crystal  symmetry  system  theory  surface energy per unit area [J/m^2]
Hf3GeO8  I-42m  (100) facet  r2SCAN  1.7